Computed values

DD-PBE0 on HSE06 geometries gives N on O's site next to interstitial F in α-quartz SiO2 (P3221) (charge -1, spin 1/2, about C1 symmetry, nucleus: O with 2 Si at 1.61 to 1.62 Å, 2.8 Å from the atom with the most spin) a ¹⁷O isotropic hyperfine coupling constant of -4.21 MHz, a ¹⁷O dipolar hyperfine coupling T (A∥ = a$_{iso}$ + 2T) of -3.03 MHz, a ¹⁷O C$_Q$ of -5.77 MHz and an atomic spin population (Voronoi partitioning) of 0.014 electrons.